Computed values

HSE06 + spin-orbit coupling predicts that the interface of GaP with Ga0.6875In0.3125P, (001) orientation, at the in-plane lattice constant of GaP has a conduction-band edge of Ga0.6875In0.3125P above that of GaP of -0.0832 eV, a valence-band edge of GaP above that of Ga0.6875In0.3125P of -0.158 eV, a theoretical Eg(GaP) of 2.22 eV and a theoretical Eg(In0.3125Ga0.6875P) of 1.98 eV.
r²SCAN+rVV10 gives CaI2·2H2O (space group C2/m) a formation energy of -1.4 eV/atom.
r²SCAN+rVV10 with HSE06 band edges predicts that the NbN (10-11) (P-6m2)/Ca3BiN (110) (Pm-3m) interface (remark: this method failed a lab check: a barrier's change between two metals on one substrate) has an n-type SBH of -0.145 eV.
r²SCAN+rVV10 gives ZnRh2O4 (110) (Fd-3m) on a TiS3 (001) (P21/m) substrate a work of separation of 1.25 J m-2, a shortest nearest-neighbor distance across the interface of 2.21 angstrom and an interface dipole Δ of 0.133 eV.
r²SCAN+rVV10 with HSE06 band edges predicts that a SnS2/Bi2Te3 heterobilayer has a conduction-band edge of SnS2 above that of Bi2Te3 of 0.221 eV.
r²SCAN+rVV10 gives Ibam SiSe2(110) on I41/amd TaBO4(110) a work of separation of 0.177 J m-2, a shortest nearest-neighbor distance across the interface of 3.04 angstrom and an interface dipole Δ of -0.441 eV.
r²SCAN+rVV10 with HSE06 band edges predicts that the In (110) (I4/mmm)/TiO2 (112) (I41/amd) interface (remark: this method failed a lab check: a barrier's change between two metals on one substrate) has an n-type SBH of 0.199 eV and a p-type SBH of 3.39 eV.
r²SCAN+rVV10 gives RhSi (111) (P213) on a Co2MnSi (111) (Fm-3m) substrate a work of separation of 5.23 J m-2, a shortest nearest-neighbor distance across the interface of 2.36 angstrom and a contact potential difference of 0.683 eV.